Calculated properties

| compound | space group | system | method | remark | result |
|---|---|---|---|---|---|
| Ti2CN | I41/amd | Ir on C's site, an ordered alloy | RPBE on r2SCAN geometries | not checked against measurements | solution energy (against bulk Ir and diamond) 5.66 eV |
| the reaction Ni(CH2CHCH2)2(g) + SiH2I2(g) → NiSi(s) + 3 C2H2(g) + 3 H2(g) + I2(g) | - | - | optB88-vdW//rev-vdW-DF2 | this method missed its lab check, putting depositions too far uphill | electronic reaction energy 6.31 eV; reaction free energy with each gas at 1 bar (200 °C) 2.48 eV; reaction free energy with each gas at 1 bar (300 °C) 1.81 eV; reaction free energy with each gas at 1 bar (400 °C) 1.14 eV |
| a-InGaZnO4 | - | reaction In-O + HCl → In-Cl + H-O of one molecule with one In-O bond, at a representative 2.2 Å In–O bond, with the attacked In coordinated by 5 O, and the leaving O by 2 Zn and 2 In at 103°, 104° and 105° to that bond | rev-vdW-DF2 on r2SCAN+rVV10 geometries | the same calculation in r2SCAN+rVV10 missed its lab check on reaction energies; a learned potential made the glass; other bonds change too; the search is unsure in glasses with a metal; the molecule falls apart with no barrier | reaction energy (from the free gas and the empty glass, negative if favourable) 1.05 eV |
| dried a-SiO2 slab with a free OH coverage of 1.4 nm⁻² and strained Si exposed at the surface | - | C atom (bonded to 2 H, N and C) of intact adsorbed (3-aminopropyl)triethoxysilane, adsorbate coverage of 0.69 per nm² | r2SCAN ΔSCF on r2SCAN+rVV10 geometries | not checked against measurements; one small patch, and a learned potential made the glass; the surface is metastable, as it has a lower form | core-level C 1s binding-energy shift (relative to C bonded to 2 H, N and C in gaseous APTES) 1.42 eV; initial-state part of the C 1s shift (relative to C bonded to 2 H, N and C in gaseous APTES) 2.15 eV; final-state (screening) part of the C 1s shift (relative to C bonded to 2 H, N and C in gaseous APTES) -0.73 eV |
| Sc at the Mo/α-Al2O3 coincidence phase boundary, (110) plane of Mo against the Al-terminated (0001) plane of α-Al2O3 | - | preferred interstitial site, one solute in every 0.77 nm², 11:4 surface cells coincident, 7.1° twist, Al2O3 lattice strained by 2.4% and -3.9% | r2SCAN | not checked against measurements; an idealized interface, with no sites tried inside the Al2O3; the cell's two interfaces act on each other across the thin layer | segregation energy from a substitutional site in bulk Mo (negative if bound) -1.83 eV |
| ordered Hf0.5Zr0.5O2 | Pc | pair made of an Al atom occupying a Zr lattice site and a La atom occupying a Zr lattice site, polar orthorhombic phase, Hf and Zr in alternate (001) planes, charge -1, spin 1/2, about C1 symmetry, nucleus: O with 1 O at 2.09 Å, 2 Hf at 2.14 to 2.21 Å and 1 Zr at 2.15 Å, with the most spin | HSE06 | this charge is never the stable one | principal ¹⁷O hyperfine value (smallest in size) -2.84 MHz; principal ¹⁷O hyperfine value (middle in size) -3.37 MHz; principal ¹⁷O hyperfine value (largest in size) -249 MHz; core-polarization part of the isotropic ¹⁷O hyperfine coupling 70.2 MHz |
| MgAl2O4 spinel | - | Au in an interstitial position | HSE06 | a lower state may be missing; a charge may not be stable; the carriers may be the host's own; this method missed its lab check | highest stable charge 5 e |
| Y | P6_3/mmc | decohesion between adjacent (10-11) planes, split where the atomic layer spacing is 2.32 Å | RPBE on rescaled r2SCAN geometries | not checked against measurements | relaxed work of separation (both faces together, in the 1×1 cell) 1.81 J/m²; rigid work of separation (both faces together, unrelaxed) 1.875 J/m²; peak traction (in rigid separation, estimated at r2SCAN's peak opening) 7.80 GPa |
| m-WO3(001), clean surface | - | etch step Cl2(g) → Cl (on 1 O) + Cl (on 1 W) (Cl2 breaking its Cl-Cl bond), surface area of 1.08 nm² per cell | HSE06-D3(BJ)//r2SCAN+rVV10 | not checked against measurements | adsorption energy before reaction (negative if bound) -0.49 eV; reaction energy (from the separated reactants to the product) 0.76 eV |
| reactant complex (RC) of the protolysis Mo(CH3O)Cl3(g) + CH3OH(g) → Mo(CH3O)2Cl2(g) + HCl(g) | - | triplet multiplicity | ωB97M-V//ωB97X-D3(BJ) | not checked against measurements | enthalpy at 298 K relative to the separated reactants -91.6 kJ/mol |
| gaseous SiHClI2 | - | name: chlorodiiodosilane | G0W0@ωB97X-D3(BJ)//ωB97X-D3(BJ) | - | binding energy of occupied level 1 (counted from the highest, with levels of like energy grouped) 9.9 eV; binding energy of occupied level 2 (counted from the highest, with levels of like energy grouped) 10.3 eV; binding energy of occupied level 3 (counted from the highest, with levels of like energy grouped) 10.7 eV; binding energy of occupied level 4 (counted from the highest, with levels of like energy grouped) 11.7 eV; binding energy of occupied level 5 (counted from the highest, with levels of like energy grouped) 12.1 eV; binding energy of occupied level 6 (counted from the highest, with levels of like energy grouped) 13.5 eV |
| Al(CH3)2Cl on Al/Rh-terminated RhAl(110) with 15.8 preadsorbed Al atoms/nm² | - | in-plane cell area 1.01 nm² | optB88-vdW//rev-vdW-DF2 | the same calculation in rev-vdW-DF2 missed its lab check on clean surfaces | adsorption energy (negative if bound) -1.41 eV; change in adsorption energy from the clean surface (positive if weaker) 0.16 eV |
| the aqueous oxidation of the Si-Si bond of SiF-Si at a corner of a ten-atom cage cut from silicon and capped with H, as on a (111) face (a cluster model of silicon) by H2O2 with HCl | - | 3 further explicit waters, etchant at 1 mol/L, its parts already together, multistep oxidation | PBE0-D3(BJ)/SMD//B3LYP-D4 | this method missed its lab check; in ωB97M-V/SMD it lies below a neighboring minimum, so is no barrier from that side | Gibbs energy of the first transition state relative to the separated reactants (Si-O forms and H transfer, 25 °C) 89.2 kJ/mol |
| polar Pca2₁ HfO2 with cation-site fractions of 6.25% Ca and 6.25% W | - | fully relaxed Hf28Ca2W2O64 supercell, one special quasi-random structure | r2SCAN+rVV10 | - | mean Born effective charge of Ca 2.57 e; mean Born effective charge of Hf 5.23 e; mean Born effective charge of W 6.62 e; mean Born effective charge of O -2.58 e |
| gas-phase dissociation MgCp(NEt2) → MgCp + NEt2 | - | - | B2GP-PLYP-D3(BJ)//ωB97X-D3(BJ) | not checked against measurements | bond dissociation energy at 0 K 3.04 eV |
| reaction producing Ga(OH)2(NH2)(H2O) plus GaCl2(OH)(H2O) from Ga(OH)2(NHGaCl2(H2O))(H2O) and H2O in aqueous medium | - | undissociated solutes at 1 mol L⁻¹ in pure water, no explicit solvent molecules | ωB97M-V/C-PCM//B3LYP-D4 | checked against only a few measurements | Gibbs energy of reaction at 25 °C 2.7 kJ/mol |
| PtSSe(Se-Pt-S)/GaS in AbbA BaC stacking, PtSSe on top and its atoms listed from the bottom | - | stacking written from the bottom layer up, anion sites capitalized, lattice mismatch fully accommodated by strain | optB86b-vdW | not checked against measurements | theoretical band gap 1.51 eV |
| RuO2 | P4_2/mnm | rutile-type structure, shear on (110) along [001], other stresses relaxed | r2SCAN | run without spin, though a magnetic state lies lower at the highest stress | volume change (at 21% shear strain) 0.3 %; volume change (at 24.5% shear strain) 0.7 % |
| 4H-SiC | P63mc | N on C's site next to a vacancy of C, on the hexagonal site of C and the quasi-cubic site of C, net spin 0 μB at charge +1 and 1 μB at charge 0, in a metastable form at charge 0 | HISS | such values missed their lab check | emission width at 0 K (electron capture at charge +1) 0.34 eV; emission width at 0 K (hole capture at charge 0) 0.40 eV |
| Zr adatom on a free-standing 1T-PtSe2 monolayer with a nearest-neighbour Se divacancy across the layer, one vacancy in the top and one in the bottom face | - | - | rev-vdW-DF2 on r2SCAN+rVV10 geometries | the same calculation in r2SCAN+rVV10 missed its lab check; may not be converged | energy relative to the free atom (at the transition state for passing through) -6.93 eV; energy relative to an adatom on the pristine sheet (at the transition state for passing through) -2.87 eV |
| β-Si3N4(0001) with 6.0 NH2 and 6.0 NH per nm² | - | etch step (*N)2SiF2 + HF(g) + HF(g) → (*N)SiF3 + *NH + HF(g) (HF breaking the Si-N back bond, with a second HF as the proton's relay; once the site has reacted with 1 HF; the site also has a dative bond to *NH2), 1.50 nm² cell | r2SCAN+rVV10 | not checked against measurements; a better way to the gas may need less | desorption energy of the gaseous product 0.56 eV |
| NbP | I41md | free-standing 1.09 nm thick (112) film, 10 atomic layers, unlike faces with the top one Nb-terminated, with 3.4 O atoms/nm² adsorbed in an ordered layer on the top face, 300 K, current along [11-1] | RPBE on rescaled r2SCAN geometries | not checked against measurements | ballistic conductance per width 2.23 G₀/nm; ballistic conductance per cross-sectional area 0.157 ×10¹⁵ S/m²; ratio to the bulk's ballistic conductance per area 4.25; ratio to the bulk's conductivity (at the same constant relaxation time) 2.22 |
| amorphous HfO2 with 6.7 F per nm² | - | O atom (bonded to C; one of 5 alike) of intact adsorbed Mo(CO)6, coverage 0.84 per nm² | r2SCAN on r2SCAN+rVV10 geometries | one small patch, and a learned potential made the glass; the surface is metastable, as it has a lower form | Bader charge of O (ground state) -1.13 e; Bader charge of O (with the core hole, counting its charge) -0.67 e; adsorbate's gain of Bader electrons with the core hole (which overstates the charge transfer) 0.06; range of the initial-state O 1s shifts over the like atoms (highest less lowest) 0.30 eV |
| amorphous 2:3:1 indium-gallium-zinc oxide | - | O atom (of a hydroxyl; neighbours Ga at 1.89 Å (which has 4 O), In at 2.14 Å (4 O); H at 0.990 Å; 0.99 Å from the defect) at an O vacancy holding two H (charge +2; as one H on metal and a hydroxyl; the missing O was bonded to 1 In and 2 Ga; nearest metals Ga at 1.8 Å, In at 2.2 Å, Ga at 2.5 Å, Ga at 3.4 Å and Ga at 3.8 Å) | HSE06 ΔSCF on r2SCAN geometries | a learned potential made the glass; without the cell's charged background, about 0.2 eV higher per unit of positive charge | core-level O 1s binding-energy shift (relative to its element's mean in the defect-free film) 1.51 eV |
| amorphous gallium-zinc oxide (2:1 Ga:Zn) | - | O atom (bonded to 3 Ga; to 4 Ga without the defect; 2.48 Å from the defect) at an O vacancy holding one H (charge +1; as H on metal; the missing O was bonded to 2 Ga and 1 Zn; nearest metals Ga at 1.6 Å, Zn at 1.9 Å, Ga at 2.1 Å, Zn at 3.4 Å and Zn at 3.7 Å) | HSE06 on r2SCAN geometries | such values missed their lab check; a learned potential made the glass | quadrupole coupling C_Q of ¹⁷O 4.14 MHz |
| dissociation of adsorbed cyclo[C(CH3)(SiH)CHCHCHCH] into adsorbed cyclo[C(CH3)(Si)CHCHCHCH] and adsorbed H on the Si-terminated (210) surface of HfSi (cell axes ordered b < c < a) | - | - | rev-vdW-DF2 | not checked against measurements | reaction energy (each species adsorbed separately) 0.25 eV |
| wet-etch step in which aqueous NH2O⁻ breaks the Si-H bond of the silicon model cluster Si(SiH3)2F-H | - | extra explicit waters: 3, etchant: 1 M, mechanism: associative | r2SCAN-D4/SMD//B3LYP-D4 | this method missed its lab check; the change with temperature is unreliable | log10 of the Eyring rate per bond in s⁻¹ (80 °C, 1 mol/L of etchant) 3.3 |
| a-TiSi2O6 | - | one Xe atom | PBE0-D3(BJ) on r2SCAN+rVV10 geometries | not checked against measurements; a learned potential made the glass; in some cells counted from a lower form of the glass | solution energy at the lowest site (from the free gas, negative if bound, median over 5 cells) -0.23 eV |
| reaction 1/2 [RhCl(CO)2]2(g) + 1/4 [AlH(CH3)2]2(g) → Rh(s) + 1/2 Al(CH3)Cl2(g) + 2 CO(g) + 1/2 CH4(g) | - | - | r2SCAN+rVV10//rev-vdW-DF2 | this method missed its lab check, putting depositions too far uphill | electronic reaction energy 0.50 eV |
| HfH(cyclo[CCHCHCHCH])(NH)Cl adsorbed on Hf/N-terminated HfN(100) | - | - | r2SCAN+rVV10//rev-vdW-DF2 | the same calculation in rev-vdW-DF2 missed its lab check | formation energy (against Hf(s), CH4(g), HCl(g), NH3(g) and H2(g)) -0.59 eV |
| hexagonal wurtzite Al0.67Sc0.33N(0001) slab between the Ti-terminated (111) surfaces of two TiN electrodes shorted together | - | 8 cation planes thick, ordered alloy with zigzag chains of the rarer cation, rock-salt TiN strained to fit the film, single domain, with In in place of all the outermost cations at its top interface, polarized toward the top interface | RPBE on r2SCAN+rVV10 geometries | not checked against measurements; the electrode is strained by up to 5.6%; an interface reacted | out-of-plane electric field in the film (negative if it opposes the polarization) 3.3 MV/cm |
| aqueous conversion of [Sn(C2H6O7P2)(OH)(H2O)]⁻ (distorted seesaw, singlet, ligand bound by 2 phosphoryl O, protonated at alcohol O and phosphoryl O ×2) to [Sn(C2H5O7P2)(H2O)2]⁻ (seesaw, singlet, ligand bound by 2 phosphoryl O, protonated at alcohol O and phosphoryl O) | - | balanced by liquid water; ligand, in any protonation state: 1-hydroxyethane-1,1-diphosphonate | LC-ωPBE-D3(BJ)/SMD//B3LYP-D4 with no outer waters | not checked against measurements | standard Gibbs energy change at 25 °C 4.2 kJ/mol |